Computed values

r2SCAN+rVV10 run on germanium(II) sulfide (P3m1) finished: electron mass (in the ab plane) = 0.37 m_e, electron mass (along c) = 0.58 m_e
r2SCAN+rVV10 run on BiInAl2Se6 (C2/c) finished: electron mass (at 9° from [10−1]) = 0.50 m_e, electron mass (at 26° from [101]) = 1.1 m_e, electron mass (along b) = 1.8 m_e
r2SCAN run on TiO(SO4)·H2O (P212121) finished: electron mass (along a) = 0.93 m_e, electron mass (along c) = 29 m_e, electron mass (along b) = 32 m_e
r2SCAN+rVV10 run on Al2Se2S (Imm2) finished: electron mass (along a) = 0.24 m_e, electron mass (along b) = 0.47 m_e, electron mass (along c) = 0.69 m_e
r2SCAN run on CdRhPuO6 (P-31c) finished: electron mass (in the ab plane) = 5.0 m_e
r2SCAN run on α-KNO3 (Pnma) finished: electron mass (along a) = 2.1 m_e, electron mass (along b) = 2.2 m_e, electron mass (along c) = 2.5 m_e
r2SCAN+rVV10 run on Tl2Sn2S5 (C2/c) finished: electron mass (at 4° from c) = 0.36 m_e, electron mass (at 4° from the normal to the bc plane) = 2.2 m_e, electron mass (along b) = 3.0 m_e
r2SCAN+U run on Bi3MnO7 (Pm) finished: electron mass (at 6° from the normal to the bc plane) = 0.63 m_e, electron mass (along b) = 1.4 m_e, electron mass (at 6° from c) = 4.7 m_e
r2SCAN+rVV10 run on Cs2AgCl5 (I4mm) finished: electron mass (in the ab plane) = 4.5 m_e
r2SCAN run on NaCuTiS3 (Pnma) finished: electron mass (along b) = 0.57 m_e, electron mass (along a) = 6.0 m_e, electron mass (along c) = 14 m_e
r2SCAN+rVV10 run on Cs3Tl2NpCl9 (P-3m1) finished: electron mass (in the ab plane) = 18 m_e
r2SCAN+U run on RbCdCrF6 (Imma) finished: electron mass (along a) = 0.85 m_e, electron mass (along b) = 1.3 m_e, electron mass (along c) = 1.5 m_e